First-principles data

We ran DFT-PBEsol on Be₂Sn₂PAs₃ in No. 5 (-1.5% biaxial strain in the (001) plane) and found that its volume is 20.9 Å³/atom. When HfZr₂BC in No. 15 is calculated with DFT-PBEsol (remark: doubtful: it relaxed to a cell whose proportions differ from the given one's by over 8%), the volume is 15.7 Å³/atom.